DFT results

compound & space group & system & expt. & functional & ΔEf [eV/atom] \\
\hline
U2CuP3S & P4/nmm & - & - & DFT-r2SCAN & -1.1 \\
Na4FeO2F3 & R-3m & - & - & r²SCAN+U & -2.5 \\
defect chalcopyrite ZnAl2Te4 & - & - & - & HSEsol & -0.6 \\
Rb2CuRhBr6 & Fm-3m & - & - & r²SCAN+rVV10 & -1.1 \\
PdCl2 & P6/m & - & PdCl2 (phase not stated): formation enthalpy -171.5 kJ/mol, or -0.5925 eV/atom (298 K) & DFT-PBE & -0.5 \\
Hf2Te3 & R-3 & - & - & r²SCAN+rVV10 & -0.9 \\
KMgInSb2 & Pmc21 & - & - & r²SCAN+rVV10 & -0.5 \\
LiCaLaF6 & P3 & - & - & DFT-r2SCAN & -4.1 \\
HgSb2O6 & P-31m & - & - & DFT-HSE06 & -1.1 \\
LiFe3O5 & C2/m & - & - & r²SCAN+U & -1.8 \\
Li4GeO4 & P-43m & - & - & DFT-r2SCAN & -2.0 \\
NiSe & P4/nmm & - & NiSe (phase not stated): formation enthalpy -14.7 kcal/mol (precipitated) & DFT-r2SCAN & -0.3 \\
KB2H7 & C2 & no spin & - & DFT-PBE & -0.2 \\
CeTh2O6 & P-3m1 & - & - & r²SCAN+U & -4.1 \\
LuSeF & Pnma & - & - & DFT-r2SCAN & -3.1 \\
Ta2OsIrSi2 & P21/m & - & - & DFT-PBE & -0.7 \\
LaPdAuInBi & P4/nmm & - & - & DFT-PBE & -0.6 \\
CaAl2Sn2 & P-3m1 & - & - & DFT-r2SCAN & -0.3 \\
LiNdO2 & R-3m & - & - & DFT-r2SCAN & -2.8 \\
AlCrO3 & R3c & - & - & DFT-r2SCAN & -2.8 \\
RbNa2AuSi4 & Pmmn & - & - & r²SCAN+rVV10 & -0.1 \\
Na2CaGe & Pmmn & - & - & DFT-r2SCAN & -0.3 \\
Cd3BeS4 & Pmn21 & - & - & r²SCAN+rVV10 & -0.9 \\
CuFeO(AsO4) & C2/c & - & - & r²SCAN+U & -1.3 \\